First-principles data

[HSE06] NaLiMgCl4 (P2/m) (remark: doubtful: it includes the strain energy of another functional's geometry): E_mix (ref. Li2MgCl4 and Na2MgCl4, both Cmmm) = -1.116 meV per atom